Calculations on PdNiSi$_{2}$ in Pmc2$_{1}$, orthorhombic (with the lattice vectors of CoNiSi$_{2}$) with DFT-PBEsol yield a mean distance to the nearest neighbour of 2.253 Å and a mean distance from the Pd site to its 6 nearest neighbours of 2.410 Å.
Calculations on an isolated sheet of W$_{2}$S$_{3}$Se (+4% uniaxial strain along the shortest lattice vector, other dimensions fixed) with DFT-PBE yield a mean distance to the nearest neighbour of 2.435 Å, a height between the outermost atoms of 3.258 Å, a shortest distance from Se to its first shell of neighbours of 2.543 Å and a longest distance from Se to its first shell of neighbours of 2.565 Å.